Simulation summary

Cs4Ta3BiO12 (Im-3m) was studied in GGA-PBEsol, where its V/N equals 14 A^3/atom.

Within HSE06+D3(BJ), triclinic Hf₄TaSe₁₀ (P1̄, No. 2) is found to have an average DOS within approximately ±0.4 eV of the Fermi level of 0.217 states/eV per atom.

the tetragonal Pt₅NiGeSi₂ (100) surface (I4̄m2, No. 119) (3.9 Å slab) was studied in r²SCAN, where its average DOS within approximately ±0.2 eV of the Fermi level equals 0.405 states/eV per atom.

Within GGA-PBEsol, the tetragonal UOS (100) surface (P4/nmm, No. 129) (9.4 Å slab) is found to have an average nearest-neighbor distance ⟨d_NN⟩ of 2.386 angstrom, a slab thickness between the outermost nuclei of 8.794 angstrom and a shortest interatomic distance d_min of 2.108 angstrom.